First-principles data

[DFT (PBEsol)] CrIr3 in Pm-3m, cubic, indium-on-chromium substitution, 1 in 8: density of states within about 0.4 eV of the Fermi energy = 0.766 states/eV per atom, spin polarization near EF = 27.88 %, total spin magnetic moment of the cell = 6.483 μB, largest single-site spin moment (m_max) = 1.655 μB
[r²SCAN-L] Nb2MoGa2 in P4/mbm, tetragonal, neutral interstitial oxygen, 30-atom cell: density of states within about 0.4 eV of the Fermi energy = 0.454 states/eV per atom